First-principles data

The 193Ir Mössbauer parameters of Fe-Ni-Ir compound Fe3Ni3Ir2 (Immm, orthorhombic) was studied in r²SCAN, where its Ir IS vs. Ir metal equals 0.79 mm/s.

Within r²SCAN, the 193Ir Mössbauer parameters of Sc-Hf-Ir-Au compound ScHfIrAu (P4mm, tetragonal) is found to have an Ir IS vs. Ir metal of 1.31 mm/s.

The 193Ir Mössbauer parameters of Sr-Mg-Ir compound Sr2MgIr2 (C2/c, monoclinic) was studied in r²SCAN, where its Ir IS vs. Ir metal equals 1.68 mm/s.

Within r²SCAN, the 193Ir Mössbauer parameters of La-Ir-Zn compound La3IrZn (Fmmm, orthorhombic) is found to have an Ir IS vs. Ir metal of 2.22 mm/s.

The 193Ir Mössbauer parameters of Ti-Ir-Pd-Al compound TiIrPdAl (F-43m, cubic) was studied in r²SCAN, where its Ir IS vs. Ir metal equals 1.15 mm/s and its quadrupolar splitting for Ir equals 0.00 mm/s.

The 193Ir Mössbauer parameters of Zr-Ir-Ag compound Zr4IrAg (P4/mmm, tetragonal) was studied in r²SCAN, where its Ir IS vs. Ir metal equals 1.64 mm/s.

The 193Ir Mössbauer parameters of Nb-Ir-Au-Zn compound NbIrAuZn (P4mm, tetragonal) was studied in r²SCAN, where its Ir IS vs. Ir metal equals 0.45 mm/s.

The 193Ir Mössbauer parameters of Gd-Ir-Be compound Gd2Ir2Be (Immm, orthorhombic) was studied in r²SCAN, where its Ir IS vs. Ir metal equals 1.66 mm/s.

The 193Ir Mössbauer spectrum of Y8IrCu2 (C2/m) was studied in r²SCAN, where its Ir IS vs. Ir metal equals 2.13 mm/s.

Within r²SCAN, the 193Ir Mössbauer parameters of Ni-Ir compound Ni3Ir (Pmmn, orthorhombic) is found to have an Ir IS vs. Ir metal of 0.71 mm/s.

The 193Ir Mössbauer parameters of Ti-Nb-Ir compound TiNb2Ir (Ama2, orthorhombic) was studied in r²SCAN, where its Ir IS vs. Ir metal equals 1.81 mm/s.

The 193Ir Mössbauer parameters of actinium iridium bromide Ac4IrBr5 (Immm, orthorhombic) was studied in r²SCAN+rVV10, where its Ir IS vs. Ir metal equals 3.13 mm/s.